Compound; Space group; Method; Result
NaNiIrF6; P-31c; r2SCAN+U shifted to the HSE06 gap; "RI at 589 nm (polarization ⊥ c) 1.59; nc(589 nm) 1.54"
CuMgMn3O8 (copper magnesium manganese oxide); Cm, monoclinic; r2SCAN+U shifted to the HSE06 gap; "index of refraction at 589 nm along a principal axis tilted 8° from a 2.32; refractive index at 589 nm for light polarized nearly perpendicular to the ab plane 2.35; refractive index along the b axis at 589 nm 2.40"
Y2MgPtO6 (yttrium magnesium platinum oxide); P21/c, monoclinic; r2SCAN shifted to the HSE06 gap; "n(589 nm) at 47° from c 2.15; index of refraction at 589 nm along a principal axis tilted 12° from a 2.17; refractive index along the b axis at 589 nm 2.20"
NaHoGeO4; Pnma; r2SCAN shifted to the HSE06 gap; "refractive index at 589 nm for light polarized along a 1.76; refractive index along the b axis at 589 nm 1.73; nc(589 nm) 1.74"
ZrTiS6; Pm; r2SCAN+rVV10 shifted to the HSE06 gap; "refractive index along c* at a wavelength of 589 nm 3.04; refractive index at 589 nm for light polarized along a 3.27; refractive index along the b axis at 589 nm 3.85"
BaDy2CuO5; Pnma; r2SCAN shifted to the HSE06 gap; "refractive index at 589 nm for light polarized along a 2.09; refractive index along the b axis at 589 nm 2.08; nc(589 nm) 1.98"
C4H10N2S; P21/c; r2SCAN+rVV10 shifted to the HSE06 gap; "principal refractive index at 589 nm (axis close to the bc-plane normal) 1.67; refractive index along the b axis at 589 nm 1.75; n(589 nm) at 3° from c 1.81"
RbAuZrTe3 (rubidium gold zirconium telluride); P21/m, monoclinic; r2SCAN+rVV10 shifted to the HSE06 gap; "index of refraction at 589 nm along a principal axis tilted 9° from a 3.20; refractive index along the b axis at 589 nm 3.37; refractive index at 589 nm for light polarized nearly perpendicular to the ab plane 4.06"
SrLaFeO4 (strontium lanthanum iron oxide); I4mm, tetragonal; r2SCAN+U shifted to the HSE06 gap; "RI at 589 nm (polarization ⊥ c) 2.17; nc(589 nm) 2.16"
C10H6O4; Fdd2, orthorhombic; r2SCAN+rVV10 shifted to the HSE06 gap; "refractive index at 589 nm for light polarized along a 2.21; refractive index along the b axis at 589 nm 1.96; nc(589 nm) 1.67"
CsRhCdH6 (cesium rhodium cadmium hydride); P312, trigonal; r2SCAN shifted to the HSE06 gap; "RI at 589 nm (polarization ⊥ c) 2.05; nc(589 nm) 1.91"
Mg2Al3CrS8 (magnesium aluminum chromium sulfide); R-3m, rhombohedral; r2SCAN shifted to the HSE06 gap; "RI at 589 nm (polarization ⊥ c) 2.41; nc(589 nm) 2.50"
RbTiSe3 (rubidium titanium selenide); P-1, triclinic; r2SCAN+rVV10 shifted to the HSE06 gap; "principal refractive index at 589 nm approximately along b* 2.55; n(589 nm) at 6° from c 3.22; index of refraction at 589 nm along a principal axis tilted 19° from a 4.53"
BeGeCl4; Cmcm, orthorhombic; r2SCAN+rVV10 shifted to the HSE06 gap; "refractive index at 589 nm for light polarized along a 2.06; refractive index along the b axis at 589 nm 1.94; nc(589 nm) 1.91"
SrPuBr4 (strontium plutonium bromide); R-3m, rhombohedral; r2SCAN+rVV10 shifted to the HSE06 gap; "RI at 589 nm (polarization ⊥ c) 2.30; nc(589 nm) 2.16"
Ba3CeV2O9; C2; r2SCAN+U shifted to the HSE06 gap; "refractive index along the b axis at 589 nm 2.30; n(589 nm) at 42° from c 2.34; index of refraction at 589 nm along a principal axis tilted 42° from a 2.43"
LiCaPaS4 (lithium calcium protactinium sulfide); Imma, orthorhombic; r2SCAN+rVV10 shifted to the HSE06 gap; "refractive index at 589 nm for light polarized along a 2.23; refractive index along the b axis at 589 nm 2.43; nc(589 nm) 2.44"
KNaCuP2O7; P21/c; r2SCAN shifted to the HSE06 gap; "refractive index along the b axis at 589 nm 1.55; refractive index along c* at a wavelength of 589 nm 1.55; refractive index at 589 nm for light polarized along a 1.63"
K3ZrSe3 (potassium zirconium selenide); C2/m, monoclinic; r2SCAN+rVV10 shifted to the HSE06 gap; "index of refraction at 589 nm along a principal axis tilted 15° from a 2.12; refractive index along the b axis at 589 nm 2.15; n(589 nm) at 28° from c 2.43"
Ag2MoO4 (silver molybdenum oxide); Cm, monoclinic; r2SCAN shifted to the HSE06 gap; "index of refraction at 589 nm along a principal axis tilted 26° from a 2.27; refractive index along the b axis at 589 nm 2.38; n(589 nm) at 42° from c 2.40"
MnAl2SeS3; P1, triclinic; r2SCAN shifted to the HSE06 gap; "n(589 nm) at 19° from c 2.24; index of refraction at 589 nm along a principal axis tilted 31° from a 2.26; refractive index at 589 nm in a direction 33° from the b axis 2.27"
KMgBe2F8; P-1; r2SCAN shifted to the HSE06 gap; "index of refraction at 589 nm along a principal axis tilted 59° from a 1.37; n(589 nm) at 40° from c 1.38; refractive index at 589 nm in a direction 38° from the b axis 1.75"
Li2MnSiS4; I-4, tetragonal; r2SCAN shifted to the HSE06 gap; "RI at 589 nm (polarization ⊥ c) 2.12; nc(589 nm) 2.15"
C12H12N4O4Zn; P-1, triclinic; r2SCAN+rVV10 shifted to the HSE06 gap; "n(589 nm) at 40° from c 1.66; index of refraction at 589 nm along a principal axis tilted 33° from a 1.72; refractive index at 589 nm in a direction 47° from the b axis 1.83"